First-principles data

Q: What does r²SCAN+rVV10 give for monoclinic K2YBiTe4 (space group P2/m)?
A: The linear pressure coefficient of Eg is 43.1 meV/GPa, the theoretical band gap volume deformation potential is -1.33 eV, the theoretical aV (lowest direct gap) is -1.82 eV and the bulk modulus −V(∂P/∂V) is 30.7 GPa.

Q: What does DFT (r2SCAN) give for tetragonal LiBeAs (space group P4/nmm)?
A: The linear pressure coefficient of Eg is -8.4 meV/GPa, the theoretical band gap volume deformation potential is 0.47 eV, the theoretical aV (lowest direct gap) is -0.04 eV and the bulk modulus −V(∂P/∂V) is 56.1 GPa.

Q: What does r²SCAN+rVV10 give for tetragonal Cs3Re2OCl10 (space group I4/mmm)?
A: The linear pressure coefficient of Eg is -25.2 meV/GPa, the theoretical band gap volume deformation potential is 0.46 eV, the theoretical aV (lowest direct gap) is 0.45 eV, the fractional change in magnetic moment per fractional change in volume is 0.15 and the bulk modulus −V(∂P/∂V) is 18.1 GPa.

Task: estimate the DFT (r2SCAN) result for anatase hafnium dioxide.
Answer: linear pressure coefficient of Eg 7.3 meV/GPa, theoretical band gap volume deformation potential -1.40 eV, theoretical aV (lowest direct gap) -1.95 eV and bulk modulus −V(∂P/∂V) 193 GPa
As measured, HfO2 (PbCl2 type, Pnma) has a bulk modulus of 340 GPa.

Task: estimate the r²SCAN+U result for Ba4NiO6 (space group R-3c).
Answer: linear pressure coefficient of Eg -2.6 meV/GPa, theoretical band gap volume deformation potential 0.21 eV, theoretical aV (lowest direct gap) 0.21 eV and bulk modulus −V(∂P/∂V) 80.8 GPa

Task: estimate the r²SCAN+U+rVV10 result for orthorhombic (NH4)2VF5 (space group Pnma).
Answer: linear pressure coefficient of Eg -1.1 meV/GPa, theoretical band gap volume deformation potential 0.05 eV, theoretical aV (lowest direct gap) -0.02 eV, fractional change in magnetic moment per fractional change in volume 0.03 and bulk modulus −V(∂P/∂V) 42.4 GPa

Q: What does r²SCAN+U give for MgNiPdF6 (space group P42nm)?
A: The linear pressure coefficient of Eg is -3.7 meV/GPa, the theoretical band gap volume deformation potential is 0.40 eV, the theoretical aV (lowest direct gap) is 1.75 eV, the fractional change in magnetic moment per fractional change in volume is 0.04 and the bulk modulus −V(∂P/∂V) is 110 GPa.

Q: What does DFT (r2SCAN) give for hexagonal Sm3MnAlS7 (space group P6_3) (remark: 4f levels left out; 4f moments left out)?
A: The linear pressure coefficient of Eg is -16.5 meV/GPa, the theoretical band gap volume deformation potential is 1.05 eV, the theoretical aV (lowest direct gap) is 1.18 eV, the fractional change in magnetic moment per fractional change in volume is 0.16 and the bulk modulus −V(∂P/∂V) is 63.8 GPa.